Computed values

CoZnSn intermetallic [Ama2, no. 40] by MACE-MPA-0 (machine-learned potential) -> bulk modulus B_0 91 GPa
ordered AgSn1.5Si0.5As3 [P1, no. 1] by PET-MAD-S 1.6 (machine-learned potential) -> bulk modulus B_0 55 GPa
UBi intermetallic [Fm-3m, no. 225] by r²SCAN (remark: doubtful) -> bulk modulus B_0 52 GPa
AuInSn intermetallic [C2/m, no. 12] by r²SCAN -> bulk modulus B_0 58 GPa
ZrBr2I2 [C2/c, no. 15] by PET-OMat-S+D3(BJ) (machine-learned potential) -> bulk modulus B_0 11 GPa
ordered AlTe0.25S0.75 [Pm-3m, no. 221] by PET-OMat-S (machine-learned potential) -> bulk modulus B_0 69 GPa
lanthanum indium zinc telluride LaInZnTe3 [P2_1/m, no. 11] by Hartree-Fock -> bulk modulus B_0 10 GPa
ordered Ga0.25Al0.75As0.25P0.25Sb0.5 [Cm, no. 8] by LDA -> bulk modulus B_0 66 GPa
ordered Ga0.5Al0.5BN2 [P3m1, no. 156] by PBEsol -> bulk modulus B_0 252 GPa
Y4Ag3Zn intermetallic [P4/mmm, no. 123] by PET-OMat-S (machine-learned potential) -> bulk modulus B_0 63 GPa
magnesium platinum oxide MgPtO3 [R3c, no. 161] by MACE-MPA-0 (machine-learned potential) -> bulk modulus B_0 176 GPa
Cd2Hg2SiGeSe8 [C2] by PBEsol -> bulk modulus B_0 35 GPa
titanium manganese phosphide Ti6MnP2 [P-62m, no. 189] by PBEsol -> bulk modulus B_0 161 GPa
Zr2AuAg intermetallic [P4/mmm, no. 123] by PBEsol -> bulk modulus B_0 126 GPa
Nb6Mo5Cu [Immm] by PET-OMat-S (machine-learned potential) -> bulk modulus B_0 199 GPa
YAu4Zn3 intermetallic [R-3m, no. 166] by PBEsol -> bulk modulus B_0 114 GPa
In7As4Sb3 [R3, no. 146] by PBEsol -> bulk modulus B_0 49 GPa
Co9Ag7 intermetallic [P3m1, no. 156] by EAM (force field) -> bulk modulus B_0 144 GPa
Na3CrSiCO7 [P2_1/m, no. 11] by PET-OMat-S+D3(BJ) (machine-learned potential) -> bulk modulus B_0 79 GPa
Ir3Cu2 [R-3m] by PBEsol -> bulk modulus B_0 287 GPa
HfTi4C2N3 [I4mm, no. 107] by SevenNet-l3i5 (machine-learned potential) -> bulk modulus B_0 270 GPa
Co2Si3Ge [Pn-3m] by SOGGA11 -> bulk modulus B_0 134 GPa
ordered In0.25Ga0.75P0.75Sb0.25 [Pm, no. 6] by PBEsol -> bulk modulus B_0 68 GPa
Cs2ZnSnTeSe3 [Cm, no. 8] by HSE06 -> bulk modulus B_0 18 GPa